DFT results

| crystal | symmetry | theory | formation energy from the elements [eV atom⁻¹] | measured |
|---|---|---|---|---|
| NiWO4 | P2/c | r2SCANh | -2.08 | formation enthalpy -270.9 kcal/mol (298 K) |
| Sc5Cu2In4 | Pbam | r2SCAN | -0.49 | - |
| Sr5Nb3O13 | P63/m | r2SCAN | -3.04 | - |
| spinel CdCr2O4 | Fd-3m | r2SCAN | -2.13 | - |
| La2SnO | Cmcm | HSE06 | -1.99 | - |
| LiGdCl4 | I41/a | r2SCAN | -2.42 | - |
| rhombohedral Sb2Se3 | R-3m | r2SCAN+D4 | -0.27 | Sb2Se3 (Pnma): formation enthalpy -30.5 kcal/mol (298 K, high-temperature calorimetry) |
| LaCrTeO6 | P-31c | r2SCAN | -2.35 | - |